First-principles data

We ran HSE06 on r2SCAN geometries on a Zn atom (neighbours O at 1.87, 1.95 and 1.97 Å; nearest metal In at 2.98 Å; 2.03 Å from the defect) at an O vacancy (charge +1; the missing O was bonded to 1 In, 1 Ga and 1 Zn; nearest metals In at 1.8 Å, Zn at 2.0 Å, Ga at 2.8 Å, In at 3.6 Å and Zn at 4.0 Å) in amorphous InGaZnO4 of low density (4.75 g/cm³) (remark: a learned potential made the glass; this form is never the stable one in HSE06) and found that its local s spin magnetization inside the PAW sphere is 0.009 electrons, its p-projected spin density integrated over the atomic PAW sphere is 0.025 electrons and its d-orbital spin population in the atom's PAW sphere is 0.012 electrons.